First-principles data

## reaction Mo(PhMe)2* → Mo(cyclo[C(CH2)CHCHCHCHCH])(PhMe)* + H* on Mo(110)
RPBE//rev-vdW-DF2 results
remark: this method puts whole depositions too far uphill
reaction energy E_rxn, non-interacting separate adsorbates: -2.07 eV

## loss of one H atom from adsorbed SiHF2 to the Ru(0001) surface, leaving SiF2* and H*
rev-vdW-DF2 results
remark: not checked against measurements
reaction energy E_rxn, non-interacting separate adsorbates: -0.07 eV